We ran rev-vdW-DF2 on the band of the symmetric C-H stretch of CH3 bonded to N (2 modes per cell) at the reacting site before the step O-Hf(C5H5)(NMe2)(OH)* + H2O → O-Hf(C5H5)(OH)2* + HNMe2 (earlier: HfCp(NMe2)3 binds at O-H and loses NMe2 as HNMe2, then H2O replaces the grafted group's NMe2 with OH, releasing HNMe2) on α-cristobalite SiO2(101) with 4.9 single silanols per nm² (1.6 nm² cell) (remark: such values missed their lab check in r2SCAN+rVV10) and found that its mean harmonic wavenumber weighted by IR intensity is 2866 cm-1.
When the band of the symmetric C-H stretch of CH3 bonded to C (2 modes per cell) at the reacting site after the step SiH3(NiPr2) → SiH3* + NiPr2* on bare Ru(0001) (1.0 nm² cell) is calculated with rev-vdW-DF2 (remark: such values missed their lab check in r2SCAN+rVV10; the product may have lower forms), the mean harmonic wavenumber weighted by IR intensity is 2950 cm-1.
When the band of the rock of CH3 bonded to Al and Rh (the lower in wavenumber of 2 such; one mode per cell) at the reacting site after the step AlMe3 → AlMe2* + Me* on bare (111)-oriented Rh (1.0 nm² cell) is calculated with rev-vdW-DF2 (remark: such values missed their lab check in r2SCAN+rVV10; the product may have lower forms), the harmonic frequency ω is 584 cm-1.
We ran HSE06 at r²SCAN's lattice on Ag on Zn's site next to interstitial Li in wurtzite ZnO in P63mc (charge +1, Cs symmetry, local vibrational mode: the 2nd highest of 5) (remark: its lab check passed, but had no case like this; may lie within the host's longitudinal optical band) and found that its harmonic frequency ω is 607 cm-1.